HISS predicts that a silicon dangling bond (three carbon neighbors) with added hydrogen near the interface between SiO2 and the polar faces of 4H-SiC (model 3) (0.7 Å into the 4H-SiC from interface 1, the Si face, (0001), of 4H-SiC against SiO2) (remark: one site in one model; a lower structure may be missing; the same calculation in HSE06 missed its lab check) has a reaction energy of defect passivation against molecular H2, with the Fermi level half the band gap above the 4H-SiC valence band edge (positive if endothermic, negative if exothermic) of -1.67 eV.
HSE06 gives tin on the gallium site with added hydrogen near the interface of a-Al2O3 on a-InGa3Zn2O8 (6.3 Å into the amorphous InGa3Zn2O8 from interface 1) (remark: one site in one model; includes a wider rearrangement of the stack; its depth differs with its charge; not checked against measurements) a reaction energy for defect passivation using H2 molecules as source or sink of atoms, Fermi level at the middle of the amorphous InGa3Zn2O8 band gap (exothermic negative) of -2.02 eV.
r²SCAN predicts that complex of one oxygen vacancy and 2 hydrogen atoms near the a-HfO2/a-In3GaZn2O8 interface (0.0 Å into the amorphous HfO2 from interface 2) (remark: one site in one model; includes a wider rearrangement of the stack; a lower structure may be missing; the passivant doesn't stay bonded at the defect; a nearby site is lower; a lower state of another sort isn't counted; not checked against measurements) has a reaction energy for defect passivation using H2 molecules as source or sink of atoms, Fermi level at the middle of the amorphous In3GaZn2O8 band gap (exothermic negative) of -2.16 eV.
HSE06 predicts that defect complex of an oxygen vacancy and an added hydrogen atom near the a-SiO2/a-InGaZnO4 heterointerface (3.3 Å into the amorphous InGaZnO4 from interface 1) (remark: one site in one model; includes a wider rearrangement of the stack; a lower structure may be missing; the passivant doesn't stay bonded at the defect; its depth differs with its charge; not checked against measurements) has a reaction energy for defect passivation using H2 molecules as source or sink of atoms, Fermi level at the middle of the amorphous InGaZnO4 band gap (exothermic negative) of -1.54 eV.
HSE06 predicts that defect complex of an oxygen vacancy and an added hydrogen atom near the a-HfO2/a-InGa3Zn2O8 heterointerface (0.7 Å into the amorphous InGa3Zn2O8 from interface 1) (remark: one site in one model; a nearby site is lower; a lower state of another sort isn't counted; a lower structure may be missing; the passivant doesn't stay bonded at the defect; its depth differs with its charge; not checked against measurements) has a reaction energy for defect passivation using H2 molecules as source or sink of atoms, Fermi level at the middle of the amorphous InGa3Zn2O8 band gap (exothermic negative) of -2.23 eV.
HSE06 predicts that tungsten on the gallium site with added hydrogen near the interface of a-Al2O3 on a-InGaZnO4 (6.7 Å into the amorphous InGaZnO4 from interface 1) (remark: one site in one model; includes a wider rearrangement of the stack; not checked against measurements) has a reaction energy for defect passivation using H2 molecules as source or sink of atoms, Fermi level at the middle of the amorphous InGaZnO4 band gap (exothermic negative) of -1.70 eV.
r²SCAN predicts that a V_O–H complex near the a-Al2O3/bixbyite In2O3(001) interface (0.0 Å into the bixbyite In2O3 from interface 1) (remark: one site in one model; the passivant doesn't stay bonded at the defect; a nearby site is lower; a lower state of another sort isn't counted; not checked against measurements) has a ΔE_rxn of passivation at EF = (Ec + Ev)/2 of bixbyite In2O3 (reference: H2 molecules, negative = exothermic) of -0.91 eV.
HSE06 predicts that aluminum on the zinc site with added hydrogen near the interface of a-Al2O3 on a-InGaZn4O7 (6.7 Å into the amorphous InGaZn4O7 from interface 1) (remark: one site in one model; not checked against measurements) has a reaction energy for defect passivation using H2 molecules as source or sink of atoms, Fermi level at the middle of the amorphous InGaZn4O7 band gap (exothermic negative) of -1.59 eV.
r²SCAN predicts that a Si vacancy with added 2 H near the interface of Si3N4 on Si(001) (3.8 Å into the Si from interface 1) (remark: one site in one model; the defect moves or rebonds away from this site; includes a wider rearrangement of the stack; the carrier is trapped on other atoms nearby; not checked against measurements) has a reaction energy ΔE for passivation with a reservoir of H2 molecules (Fermi level in the middle of the silicon band gap, negative when exothermic) of -1.07 eV.
r²SCAN gives tin on the indium site with added hydrogen near the interface of a-HfO2 on a-In2O3 (3.0 Å into the amorphous In2O3 from interface 1) (remark: one site in one model; not checked against measurements) a reaction energy for defect passivation using H2 molecules as source or sink of atoms, Fermi level at the middle of the amorphous In2O3 band gap (exothermic negative) of -1.97 eV.
HISS gives a regular Si-Si bond with added H near the interface of nitrided SiO2 on Si(001) (1.2 Å into the Si from interface 1) (remark: one site in one model; not checked against measurements) a reaction energy ΔE for passivation with a reservoir of H2 molecules (Fermi level in the middle of the silicon band gap, negative when exothermic) of 0.45 eV.
HISS gives a Si dangling bond (backed by two Si and one O) with added H near the interface of HfO2/SiO2 on Si(001) (0.6 Å into the Si from interface 1, the upper (001) face of Si against SiO2) (remark: one site in one model; a lower structure may be missing; the same calculation in HSE06 missed its lab check) a reaction energy ΔE for passivation with a reservoir of H2 molecules (Fermi level in the middle of the silicon band gap, negative when exothermic) of -1.34 eV.
HISS predicts that defect complex of an oxygen vacancy and an added hydrogen atom near the a-Al2O3/a-In3GaZn2O8 heterointerface (1.3 Å into the amorphous In3GaZn2O8 from interface 1) (remark: one site in one model; a nearby site is lower; a lower state of another sort isn't counted; a lower structure may be missing; the passivant doesn't stay bonded at the defect; includes a wider rearrangement of the stack; not checked against measurements) has a reaction energy for defect passivation using H2 molecules as source or sink of atoms, Fermi level at the middle of the amorphous In3GaZn2O8 band gap (exothermic negative) of -2.20 eV.
r²SCAN predicts that a Si dangling bond (Si_3≡Si•) with added H near the Al2O3/Si(001) interface (0.9 Å into the Si from interface 1, the upper (001) face of Si against Al2O3) (remark: one site in one model; a lower structure may be missing; the same calculation in HSE06 missed its lab check) has a reaction energy ΔE for passivation with a reservoir of H2 molecules (Fermi level in the middle of the silicon band gap, negative when exothermic) of -0.82 eV.
r²SCAN gives a Ge dangling bond with two Ge back bonds and one O back bond near the Ge(001)/SiO2 interface after H addition (0.6 Å into the Ge from interface 1) (remark: one site in one model; a lower structure may be missing; not checked against measurements) a reaction energy ΔE for passivation with a reservoir of H2 molecules (Fermi level in the middle of the germanium band gap, negative when exothermic) of -0.50 eV.